Computed values

With AM05, we obtain for NiSb₂Zn in P3̄m1 a DOS within ~0.2 eV of EF of 0.397 states/eV per atom and an average band velocity magnitude at EF of 6.253 10⁵ m/s.